DFT results

- interfacial N dangling bond backed by two Al and one Ga, with F added, in Si3N4 on the polar faces of Al0.25Ga0.75N, N-face Al0.25Ga0.75N(000-1)/Si3N4, interface no. 2, 1.0 Å on the Al0.25Ga0.75N side: TASK (remark: one site in one model; a lower structure may be missing; the passivant doesn't stay bonded at the defect; the defect moves or rebonds away from this site; its depth differs with its charge; the same calculation in HSE06 missed its lab check) thermodynamic charge-state transition energy (-1/-2) from the valence band top of Al0.25Ga0.75N 1.58 eV
- interstitial H near the SiO2/Al0.25Ga0.75N interfaces on both polar faces, within amorphous SiO2, 1.5 Å from interface 1 (Al0.25Ga0.75N (0001), metal face, against SiO2), bonding to 1 O for Q = +1 and to 1 Ga for Q = -1: TASK (remark: one site in one model; a metastable level in HSE06; the H stays a proton, with its electrons on the stack's own atoms; the same calculation in HSE06 missed its lab check) thermodynamic charge-state transition energy (+1/0) from the valence band top of Al0.25Ga0.75N 3.24 eV, thermodynamic charge-state transition energy (0/-1) from the valence band top of Al0.25Ga0.75N 0.98 eV